Compound	Case	Method	Remark	F passivation (binding) energy vs. interstitial F at 4.2 Å depth in amorphous SiO2, EF − EV = 0 in GaN, positive if bound [eV]	Eb (>0 bound) vs. interstitial F at 4.2 Å in a-SiO2, EF at mid-gap of GaN [eV]
an O vacancy with added F near the interface of SiO2 on the polar faces of GaN	1.4 Å into the amorphous SiO2 from interface 2, the N face, (000-1), of GaN against SiO2	HSE06	one site in one model; includes a wider rearrangement of the stack; not checked against measurements	1.73	1.73